DFT results

* clean (110) surface of GaAs, surface As atom (bonded to 3 Ga, and to Si of the adsorbate; 0.4 Å below the adsorbate-free surface's top heavy atom) beside reacted SiCl4 (split into Cl3Si (on As) and Cl (on Ga)), coverage 0.74 per nm²: r²SCAN+rVV10 (remark: other products may be lower) shortest As-Ga bond distance 2.46 Å, length of the longest arsenic–gallium bond 2.57 Å, interatomic distance of the As-Si bond (substrate to adsorbate) 2.32 Å